Computed values

[r2SCAN] Al2 Co1 Mn1 (space group P4/mmm, tetragonal): bare Drude plasma energy = 4.74 eV, lowest principal unscreened plasma frequency = 4.11 eV, lowest plasmon excitation energy = 4.00 eV, photon-energy span of the clear window above the plasmon = 0.00 eV, opaque-surface solar absorptance α_sol = 46 %, VLT (10 nm film) = 32 %
[r2SCAN] SrMg2Sn2 (space group P4/nmm): mean Bader atomic volume of strontium = 22.5 Å3, mean Bader atomic volume of magnesium = 8.2 Å3, mean Bader atomic volume of tin = 50.7 Å3